{"compound": "WC-type niobium mononitride", "method": "PET-MAD-S 1.6 (machine-learned potential)", "ΔHf [eV/atom]": -1.37, "expt.": "NbN (phase not stated): formation enthalpy = -59 kcal/mol (298 K)"}